r2SCAN+rVV10 gives the reaction Zn-O-H* + AlMe3 → Zn-O-AlMe2* + CH4 (next cycle's ligand exchange; following O-H* + ZnMe2 → O-ZnMe* + CH4 and then O-ZnMe* + H2O → O-Zn(OH)* + CH4; the grafted Zn is bonded to one O and one OH of the surface) on α-cristobalite SiO2(101) with 4.9 single silanols per nm² (1.63 nm² cell) (remark: not checked against measurements) an adsorption energy prior to reaction (negative values indicate binding) of -1.89 eV, an energy of reaction ΔE_r (reactants and products both separated) of -2.16 eV and a ΔE_rxn from separated reactants to products still adsorbed on the surface of -2.07 eV.